Calculated properties

1. tetragonal ordered Ga0.5Al0.5Cl2 [I41/a]: r2SCAN+D4 mass per unit volume 2.50 g/cm³, formation energy with respect to competing phases 32 meV atom⁻¹
2. Li2NiAl3 [P-3m1]: r²SCAN mass per unit volume 3.27 g/cm³, formation energy with respect to competing phases 80 meV atom⁻¹, cohesive energy Ec 3.40 eV atom⁻¹, density of states at the Fermi level 0.19 per eV per atom
3. NaGa2Al2 [P4/nmm]: r²SCAN mass per unit volume 3.63 g/cm³, formation energy with respect to competing phases 45 meV atom⁻¹, cohesive energy Ec 2.92 eV atom⁻¹, density of states at the Fermi level 0.16 per eV per atom
4. hexagonal Zr5Si3S [P63/mcm]: GGA-PBEsol mass per unit volume 5.95 g/cm³, density of states at the Fermi level 0.35 per eV per atom
5. monoclinic YPS [P21/m]: r2SCAN+rVV10 mass per unit volume 4.31 g/cm³, formation energy with respect to competing phases 14 meV atom⁻¹, cohesive energy Ec 5.48 eV atom⁻¹, density of states at the Fermi level 0.01 per eV per atom
6. rhombohedral BiScBr6 [R-3]: r2SCAN+rVV10 mass per unit volume 4.98 g/cm³, formation energy with respect to competing phases 50 meV atom⁻¹, cohesive energy Ec 3.29 eV atom⁻¹
7. HfZrTc4 [F-43m]: GGA-PBEsol mass per unit volume 11.08 g/cm³, density of states at the Fermi level 1.20 per eV per atom
8. orthorhombic Li2BaSi [Pmmn]: r²SCAN mass per unit volume 3.01 g/cm³, formation energy with respect to competing phases -24 meV atom⁻¹, cohesive energy Ec 2.81 eV atom⁻¹, density of states at the Fermi level 0.08 per eV per atom; vs experiment: density = 2.95 g/cm³ (experimental)
9. ScZr2S4 [P4/mmm]: r²SCAN mass per unit volume 4.29 g/cm³, cohesive energy Ec 5.75 eV atom⁻¹, density of states at the Fermi level 0.36 per eV per atom
10. orthorhombic Pd2TeCl2 [Ibam]: r2SCAN+rVV10 mass per unit volume 5.46 g/cm³, formation energy with respect to competing phases 40 meV atom⁻¹, cohesive energy Ec 3.36 eV atom⁻¹
11. rhombohedral Na3MoO3F3 [R3]: r²SCAN mass per unit volume 3.42 g/cm³, formation energy with respect to competing phases -22 meV atom⁻¹, cohesive energy Ec 4.64 eV atom⁻¹
12. triclinic BaCaAs2O7 [P-1]: r²SCAN mass per unit volume 4.41 g/cm³, formation energy with respect to competing phases -6 meV atom⁻¹, cohesive energy Ec 4.99 eV atom⁻¹
13. KLi3Au2 [P4/nmm]: r²SCAN mass per unit volume 4.78 g/cm³, formation energy with respect to competing phases 61 meV atom⁻¹, cohesive energy Ec 2.43 eV atom⁻¹, density of states at the Fermi level 0.35 per eV per atom
14. PdZr2Se4 [Pm]: r²SCAN mass per unit volume 6.04 g/cm³, formation energy with respect to competing phases 46 meV atom⁻¹, cohesive energy Ec 4.97 eV atom⁻¹
15. hexagonal PI3 [P63cm]: r2SCAN+rVV10 mass per unit volume 4.32 g/cm³, formation energy with respect to competing phases 5 meV atom⁻¹, cohesive energy Ec 2.04 eV atom⁻¹; vs experiment: PI3 (hexagonal, P63): density = 4.18 g/cm³ (X-ray density)
16. orthorhombic MgAlSbTe [Pmn21]: r2SCAN+rVV10 mass per unit volume 4.00 g/cm³, formation energy with respect to competing phases 49 meV atom⁻¹, cohesive energy Ec 3.30 eV atom⁻¹
17. RbPdH2 [P4/mmm]: r²SCAN mass per unit volume 5.22 g/cm³, formation energy with respect to competing phases 69 meV atom⁻¹, cohesive energy Ec 2.62 eV atom⁻¹, density of states at the Fermi level 0.11 per eV per atom
18. trigonal AgGdTe2 [P3m1]: r²SCAN mass per unit volume 6.69 g/cm³, formation energy with respect to competing phases 12 meV atom⁻¹, cohesive energy Ec 3.92 eV atom⁻¹; vs experiment: AgGdTe2 (tetragonal, AgGdTe2 type): density = 7.02 g/cm³ (X-ray)
19. orthorhombic HoNiSi3 [Cmmm]: r²SCAN mass per unit volume 6.37 g/cm³, formation energy with respect to competing phases -15 meV atom⁻¹, density of states at the Fermi level 0.22 per eV per atom
20. orthorhombic Ti2Os [Cmcm]: GGA-PBEsol mass per unit volume 10.59 g/cm³, density of states at the Fermi level 0.79 per eV per atom
21. cubic UTc3C [Pm-3m]: r²SCAN mass per unit volume 12.63 g/cm³, formation energy with respect to competing phases -49 meV atom⁻¹, cohesive energy Ec 6.59 eV atom⁻¹, density of states at the Fermi level 0.51 per eV per atom
22. tetragonal InCl [P4/nmm]: r2SCAN+rVV10 mass per unit volume 4.27 g/cm³, formation energy with respect to competing phases 27 meV atom⁻¹, cohesive energy Ec 2.96 eV atom⁻¹; vs experiment: InCl (P213): cohesive energy = 2.95 eV per atom; InCl (phase not stated): density = 4.19 g/cm³ (cubic)
23. tetragonal Tm2AlGe2 [P4/mbm]: r²SCAN mass per unit volume 8.44 g/cm³, formation energy with respect to competing phases 20 meV atom⁻¹, density of states at the Fermi level 0.31 per eV per atom
24. Rh2TlP2 [I4/mmm]: r²SCAN mass per unit volume 7.84 g/cm³, formation energy with respect to competing phases 84 meV atom⁻¹, cohesive energy Ec 4.50 eV atom⁻¹, density of states at the Fermi level 0.33 per eV per atom
25. Re3BeAlSi4 [C2]: r²SCAN mass per unit volume 10.29 g/cm³, cohesive energy Ec 5.81 eV atom⁻¹
26. tetragonal LiMnN [P4/nmm]: r²SCAN mass per unit volume 4.13 g/cm³, formation energy with respect to competing phases 51 meV atom⁻¹, cohesive energy Ec 3.74 eV atom⁻¹
27. trigonal Bi2UO6 [P-3m1]: r²SCAN mass per unit volume 9.99 g/cm³, formation energy with respect to competing phases 22 meV atom⁻¹, cohesive energy Ec 5.21 eV atom⁻¹
28. rhombohedral BaAl2Si2O8 [R-3]: r²SCAN mass per unit volume 3.98 g/cm³, formation energy with respect to competing phases 59 meV atom⁻¹, cohesive energy Ec 6.39 eV atom⁻¹; vs experiment: BaAl2Si2O8 (celsian, C2/c): density = 3.34 g/cm³
29. trigonal AlSiCN [P3m1]: r2SCAN+rVV10 mass per unit volume 3.18 g/cm³, cohesive energy Ec 5.76 eV atom⁻¹
30. monoclinic RbBr2 [C2/m]: r2SCAN+rVV10 mass per unit volume 3.94 g/cm³, formation energy with respect to competing phases 39 meV atom⁻¹, cohesive energy Ec 2.60 eV atom⁻¹
31. orthorhombic Ca2Pt2Ge [Immm]: GGA-PBE mass per unit volume 8.38 g/cm³, formation energy with respect to competing phases 31 meV atom⁻¹, cohesive energy Ec 4.64 eV atom⁻¹, density of states at the Fermi level 0.48 per eV per atom
32. trigonal SrMn2Sb2 [P-3m1]: r²SCAN mass per unit volume 5.18 g/cm³, formation energy with respect to competing phases -69 meV atom⁻¹, cohesive energy Ec 3.35 eV atom⁻¹